r2SCAN+rVV10 gives an adsorbed N monomer on the clean (0001) surface of beta-Si$_3$N$_4$ (remark: a lower site may have been missed; the surface is metastable, as it has a lower form) a distance to the nearest Si atom (at the easiest hop's saddle) of 1.81 Å, a height above the clean surface's outermost atom (at the easiest hop's saddle) of 0.90 Å, a Bader charge (at the easiest hop's saddle) of -0.73 e and a magnitude of its Hirshfeld spin moment (at the easiest hop's saddle) of 1.36 μB.